Calculated properties

[EAM (force field)] Co3Cu2 (R-3m): lowest Γ-point phonon frequency excluding acoustic modes (imaginary reported as negative) = 69.29 cm^-1
[GAM] tetragonal HgHF (P4/nmm): lowest Γ-point phonon frequency excluding acoustic modes (imaginary reported as negative) = -960.5 cm^-1
[PET-OMAD-S (machine-learned potential)] tetragonal intermetallic Nb4Cu3 (I4/mmm): lowest Γ-point phonon frequency excluding acoustic modes (imaginary reported as negative) = 60.35 cm^-1
[GGA-PBEsol] tetragonal thorium iron silicide (ThFe2Si2) (I4/mmm), -1.2% [100] uniaxial strain: lowest Γ-point phonon frequency excluding acoustic modes (imaginary reported as negative) = 134.6 cm^-1
[PET-OMat-S (machine-learned potential)] monoclinic Li8WSe3O16 (P2): lowest Γ-point phonon frequency excluding acoustic modes (imaginary reported as negative) = 80.15 cm^-1
[MACE-MPA-0+D3(BJ) (machine-learned potential)] monoclinic C3H3IN2O3 (P21/m), 3 GPa: lowest Γ-point phonon frequency excluding acoustic modes (imaginary reported as negative) = 57.16 cm^-1
[GGA-PBEsol] trigonal LaGeNbO6 (P-31c): lowest Γ-point phonon frequency excluding acoustic modes (imaginary reported as negative) = 74.33 cm^-1, mean high-frequency relative permittivity = 4.676, orientationally averaged refractive index in the long-wavelength limit = 2.163, optical anisotropy Δn (n_e − n_o) = -0.170
[MACE-MPA-0 (machine-learned potential)] rhombohedral yttrium lanthanum antimonide (Y5La3Sb8) (R-3m): lowest Γ-point phonon frequency excluding acoustic modes (imaginary reported as negative) = 61.38 cm^-1
[DFT-LDA] hexagonal ZrPo (P63/mmc), +0.5% [1-100] uniaxial strain: lowest Γ-point phonon frequency excluding acoustic modes (imaginary reported as negative) = 96.22 cm^-1
[MACE-MPA-0 (machine-learned potential)] triclinic ZnInAlSeTe3 (P1): lowest Γ-point phonon frequency excluding acoustic modes (imaginary reported as negative) = 56.66 cm^-1
[GGA-PBEsol] GaVO4 (Cmmm): lowest Γ-point phonon frequency excluding acoustic modes (imaginary reported as negative) = -378.3 cm^-1
[GGA-PBEsol] tetragonal intermetallic SrMgPd2Cd (I-4m2): lowest Γ-point phonon frequency excluding acoustic modes (imaginary reported as negative) = 85.03 cm^-1
[GGA-PBEsol] GdCo2Ge2 (I4/mmm), on the lattice of NpCo2Ge2: lowest Γ-point phonon frequency excluding acoustic modes (imaginary reported as negative) = 122.7 cm^-1
[r²SCAN+D3(BJ)] monoclinic C2H3AuClN (P21/m), 0.5 GPa: lowest Γ-point phonon frequency excluding acoustic modes (imaginary reported as negative) = 26.69 cm^-1
[MACE-MPA-0 (machine-learned potential)] Pd3Fe2Co (Cm): lowest Γ-point phonon frequency excluding acoustic modes (imaginary reported as negative) = 86.30 cm^-1
[HSE] orthorhombic intermetallic Hf2ZnAl (Pmmm): lowest Γ-point phonon frequency excluding acoustic modes (imaginary reported as negative) = 87.29 cm^-1
[SevenNet-0 (machine-learned potential)] monoclinic Al5BP6 (C2/m): lowest Γ-point phonon frequency excluding acoustic modes (imaginary reported as negative) = -308.6 cm^-1
[GGA-PBEsol] cubic ordered Hf0.5Zr0.5Co2 (F-43m): lowest Γ-point phonon frequency excluding acoustic modes (imaginary reported as negative) = 109.7 cm^-1
[PET-OMat-S (machine-learned potential)] Rb2PbHfSe4 (P2/m): lowest Γ-point phonon frequency excluding acoustic modes (imaginary reported as negative) = 15.19 cm^-1
[MACE-MPA-0 (machine-learned potential)] orthorhombic intermetallic Mn5In (Cmmm): lowest Γ-point phonon frequency excluding acoustic modes (imaginary reported as negative) = 107.4 cm^-1
[SevenNet-l3i5 (machine-learned potential)] InAl2Ga2Sb3As2 (Cm): lowest Γ-point phonon frequency excluding acoustic modes (imaginary reported as negative) = 40.24 cm^-1
[MACE-MPA-0 (machine-learned potential)] monoclinic silver gold indium antimonide (Ag7AuIn2Sb) (Cm): lowest Γ-point phonon frequency excluding acoustic modes (imaginary reported as negative) = 47.39 cm^-1
[SevenNet-0 (machine-learned potential)] monoclinic hafnium tantalum tungsten carbide (Hf2TaWC4) (C2/m): lowest Γ-point phonon frequency excluding acoustic modes (imaginary reported as negative) = 67.98 cm^-1
[SevenNet-0 (machine-learned potential)] tetragonal intermetallic Sc2FeAg (P4/mmm): lowest Γ-point phonon frequency excluding acoustic modes (imaginary reported as negative) = 79.26 cm^-1